Computed values

Within r²SCAN molecular dynamics, the recoil ejection of NH from the surface of β-Si3N4(0001) with 6.0 F and 6.0 NH per nm² (kick 25° from the outward normal at a random open azimuth to the group NH as a whole, which has 2 N-Si bonds to the surface and whose N lies 1.32 Å below the highest atom, 1.50 nm² cell at 0 K, one trajectory after a recoil of 11.47 eV) is found to have a height gain of the NH after 5.43 fs of 0.57 Å, a height gain of the NH after 11.43 fs of 1.03 Å, a height gain of the NH after 20.79 fs of 1.54 Å, a height gain of the NH after 32.24 fs of 2.03 Å, a height gain of the NH after 42.5 fs of 2.50 Å and a height gain of the NH after 53.44 fs of 3.03 Å.